Simulation summary

crystal	space group	case	functional	remark	result
Li3NbO4	P2/c	Mn_{Li}, Wyckoff position 2f (0.5, 0.87, 0.25), growth conditions most favorable for the defect	r2SCAN with HSE06 band edges	further charges may be stable	ΔHf (EF = E_VBM + Eg/2) -0.94 eV
Pd9Au2In	P4/mmm	Au-197 Moessbauer spectrometry	r2SCAN	-	nuclear quadrupole splitting of Au 0.00 mm/s; EFG tensor eigenvalue Vzz for Au 0.008 ×10²¹ V/m²; quadrupole asymmetry parameter for gold 0.00
PtGe4	P4/nbm	-	r2SCAN	-	EFG tensor eigenvalue Vzz for Pt 8.70 ×10²¹ V/m²; quadrupole asymmetry parameter for platinum 0.00
Fe5Pt6Cu	Cmmm	-	r2SCAN with spin–orbit coupling	-	orbital moment per Cu atom (M ∥ a) -0.004 μB
Ti3Nb2Co2	C2/m	-	r2SCAN with spin–orbit coupling	-	magnetocrystalline anisotropy constant 0.029 MJ/m³; MAE 0.0096 meV per magnetic atom
Mn3Si4	I4/mmm	-	r2SCAN with spin–orbit coupling	-	magnetocrystalline anisotropy constant 0.081 MJ/m³; MAE 0.039 meV per magnetic atom
Mg2AsN3	Cmc21	N_{i}	r2SCAN with HSE06 band edges	further charges may be stable	(+3/+2) triple donor level above the valence band 0.32 eV
SrLaAu4	Immm	Au-197 Moessbauer spectrometry	r2SCAN	-	nuclear quadrupole splitting of Au 3.02 mm/s; EFG tensor eigenvalue Vzz for Au 28.3 ×10²¹ V/m²; quadrupole asymmetry parameter for gold 0.18
Ti6RhPd	Cmmm	-	r2SCAN	With all its spins parallel, the crystal lies 13 meV per spin above this order in r2SCAN, which is far less than in the model. So its spins don't follow the model, and none of these values can be relied on	Curie–Weiss temperature -112 K
ScRhIr2B2	Cmmm	-	r2SCAN	-	EFG tensor eigenvalue Vzz for Ir -8.32 ×10²¹ V/m²; quadrupole asymmetry parameter for iridium 0.97; magnitude of e²qQ/h at the Ir site 164 MHz; highest Ir NQR frequency 94.1 MHz; quadrupole asymmetry parameter for boron 0.06
Na3Y(CO3)3	Ama2	for T = 300 K	r2SCAN	-	wavenumber below which vibrational modes carry 90% of the heat current 168 cm⁻¹
Zr3Mn2Pt	P4/mmm	-	r2SCAN	-	EFG tensor eigenvalue Vzz for Pt -19.5 ×10²¹ V/m²; quadrupole asymmetry parameter for platinum 0.00
uvarovite (Ca3Cr2Si3O12)	-	for T = 300 K	r2SCAN+U	-	median mean free path of heat-carrying phonons 68 nm; median phonon group velocity (heat-carrying modes) 4.7 km/s; median phonon lifetime (heat-carrying modes) 13 ps
MgNb3Co8	P3m1	-	r2SCAN with spin–orbit coupling	-	magnetocrystalline anisotropy constant 0.095 MJ/m³; MAE 0.012 meV per magnetic atom
HfCo2Pd	P4/mmm	-	r2SCAN with spin–orbit coupling	-	orbital moment per Hf atom (M ∥ a) -0.023 μB
YFeO4	I41/amd	-	r2SCAN with spin–orbit coupling	-	Fe orbital moment for magnetization along the c axis 0.016 μB; orbital moment per Fe atom (M ∥ a) -0.013 μB